- the gas-phase dissociative ionization e⁻ + SrBr2 → SrBr + Br⁺ + 2 e⁻: ωB97M-V//ωB97X-D3(BJ) (remark: not checked against measurements) 0 K thermochemical limit for the reaction 16.04 eV
- third transition state in the aqueous cleavage of the Si-O bond of Si(OH)3-OSiH3 (a cluster model of SiO2) by two HF, 3 further explicit waters, etchant at 1 mol/L, its parts already together, associative path; at this point: Si-O breaks: B3LYP-D4/C-PCM Si(central)–O(leaving) bond length 2.247 angstrom, imag. freq. (abs. value) 146 cm-1
- aqueous cleavage of the Sn-O bond of Sn(OH)3-OZn(OH)(H2O)2 (a cluster model of an oxide of In, Ga, Zn or Sn, such as IGZO or ITO) by oxalic acid, 3 further explicit waters, etchant at 1 mol/L: PBE0-D3(BJ)/SMD//B3LYP-D4 (remark: this method missed its lab check; includes the metal's uptake of water; the metal may hold too few waters; forms with a further bridge, which can be much lower, were left out) Gibbs free energy of the reactant complex relative to the separated reactants at 25 °C -75.5 kJ/mol, G_rel of the product complex (25 °C, reference: infinitely separated reactants) -129.4 kJ/mol
- a-InGaZnO (In:Ga:Zn = 2:1:3), O atom (bonded to 3 In and 1 Zn; 2.91 Å from the defect) at interstitial H (charge -1; as a hydroxyl; nearest metals Zn at 2.4 Å, Ga at 2.5 Å, In at 2.7 Å, In at 2.7 Å and In at 2.7 Å): LAK on r2SCAN geometries (remark: such values missed their lab check; a learned potential made the glass; metals trap two of the electrons, and in HSE06 such forms are almost never as stable as charge +1; includes a lasting rearrangement of the glass) nuclear quadrupole coupling constant C_Q of ¹⁷O 2.69 MHz
- β-Si3N4 (P63/m), Pt on Si's site, net spin 0 μB at charge 0 and 1 μB at charge -1: DFT (r2SCAN) (remark: a lower electronic state was found; other motions may carry the capture; such barriers missed their lab check, and real ones can be far lower) Marcus-theory energy barrier to electron capture, initial charge 0 2.44 eV
- H-terminated Si(110), reaction AsH3(g) + H* → AsH2* + H2(g) (exchange with a surface group; the two bonds swap partners) at a surface Si atom, 1.25 nm² cell: transition-state theory on r2SCAN+rVV10 (remark: not checked against measurements) log10 of the number of barrier crossings per second per free site from the gas at 1 Torr, 400 °C -11.4, log10 of the number of barrier crossings per second per free site from the gas at 1 Torr, 600 °C -8.0, log10 of the number of barrier crossings per second per free site from the gas at 1 Torr, 800 °C -5.9, log10 of the number of barrier crossings per second per free site from the gas at 1 Torr, 1000 °C -4.3
- single gas-phase pair of neutral Mo and Pd atoms, lowest electronic state found, positive if the Pd end is positive: scalar-relativistic r2SCAN μ(R = 0.3 Å) -0.23 D, μ(R = 0.35 Å) -3.80 D, μ(R = 0.4 Å) -0.85 D, μ(R = 0.45 Å) -1.85 D, μ(R = 0.5 Å) -1.82 D, μ(R = 0.6 Å) -3.05 D
- Co (P63/mmc, hexagonal), close-packed step edges (alternating A/B) on the (0001) face, unreconstructed, one layer high, from the vicinal (01-16) surface with terraces 6.4 Å wide, mean of two alternating steps: LDA on rescaled PBEsol geometries (remark: such dipoles came out smaller than the few measured ones) electric dipole moment of one repeat length of step (positive for work function change ΔΦ < 0) 0.175 D
- aqueous [Ag(NO3)(H2O)3], distorted tetrahedral, singlet, ligand bound by 1 O; ligand, in any protonation state: nitrate: B3LYP-D4/C-PCM with no outer waters highest normal-mode frequency (harmonic) 3838 cm-1
- F on O's site in amorphous Ga-Zn oxide (Ga:Zn = 1:1), at an O site originally bonded to Ga at 1.83 Å, Ga at 1.88 Å, Zn at 1.99 Å: hybrid DFT (HSE06) (remark: a learned potential made the glass; not checked against measurements; one site in one model; includes a lasting rearrangement of the glass) E_CBM - E(+1/-1) 0.15 eV
- α-quartz SiO2, C–F defect pair (C_Si–F_O), charge 0, spin 1/2, about C1 symmetry, nucleus: F with 1 Si at 1.58 Å, part of the defect, 2.85 Å from the atom with the most spin: PBEsol on HSE06 geometries spin-up minus spin-down electron count in the atom's Voronoi cell 0.004 electrons
- YF3(010) facet, reaction Y(Me2amd)2* + F* → Y vacancy + YF(Me2amd)2(g) (Me2amd = N,N'-dimethylacetamidinate) at a top Y atom (originally bonded to 8 F), 1.66 nm² cell: RPBE//r2SCAN+rVV10 (remark: not checked against measurements; a state may be metastable) energy to desorb the etch product 0.46 eV